r²SCAN gives an interstitial vanadium atom in tantalum nitride (TaN) (P-6m2) a Bader charge on V of 0.36 e, a μ(V) of 0 μB, a relaxation volume of 18.6 Å^3 and a d_min(V-N) of 1.70 Å.
r²SCAN predicts that a defect pair of vanadium on the Si site and an interstitial F atom in 4H-silicon carbide (4H polytype, charge +2, on the Si site with 4 C at 1.88 to 1.89 Å, atom: V with 1 F at 1.88 Å, 4 C at 1.92 to 2.05 Å and 3 Si at 2.51 to 2.52 Å, part of the defect) has a QTAIM atomic charge of V in the ground state of 1.63 e.
r²SCAN predicts that V migration by the vacancy mechanism in Ti2CN (I41/amd) (an ordered alloy, on Ti's site, paired with a vacancy of Ti) has a net atomic charge of V from Bader analysis, lowest-energy state of 1.66 e, a μ(V) in the lowest-energy state of 0 μB, a relaxation volume in the lowest-energy state of -3.9 Å^3, a nearest vanadium-carbon separation in the lowest-energy state of 1.93 Å and a nearest vanadium-nitrogen separation in the lowest-energy state of 2.12 Å.
r²SCAN gives V on Au's site in AuAl2 (Fm-3m) a Bader charge on V of -0.55 e, a μ(V) of 2.85 μB, a relaxation volume of 5.4 Å^3 and a d_min(V-Al) of 2.63 Å.
r2SCAN on r2SCAN+rVV10 geometries gives a V atom (in C6H14O3V; bonded to 3 O, and to O of the surface) of the adsorbed product of the step O-H* + VO(OiPr)3 → O-VO(OiPr)2* + iPrOH on hydroxylated α-Al2O3(0001) slab carrying 15.3 bridging OH groups per square nanometer of surface (coverage 0.73 per nm²) (remark: the product may have lower forms; less sure, as electrons probably drifted into a level that the hole pulls down) a QTAIM charge of V in the presence of the core hole, including the hole's charge of 1.88 e and an adsorbate's uptake of Bader electrons in response to core ionisation (overstates the charge transfer) of 0.53.